Computed values

crystal  symmetry  functional  remark  total magnetic moment per atom [μB per atom]
Hf4C3O  Pm-3m  r2SCAN  -  0.00
Hf8C5  R-3m  r2SCAN  -  0.00
AgAu3Sc4O8  P63/mmc  r2SCAN  -  0.00
NaTi6O11  C2/m  r2SCAN  the magnetic order is undecided  0.09
Pd3Au2Hg2Cd4  Cmmm  r2SCAN  -  0.00
HgSiSe3  Pnma  r2SCAN  -  0.00
Ni2Al2O2(AsO3)(AsO4)  P21/m  r²SCAN+U  -  0.00
HfCu2Si2  P4/nmm  r2SCAN  -  0.00